Computed values

With DFT (PBEsol), we obtain for lithium arsenide (Li3As) (P6_3/mmc) (in the unit cell of Li3P) an average As-site bond length (11 nearest neighbors) of 2.622 angstrom.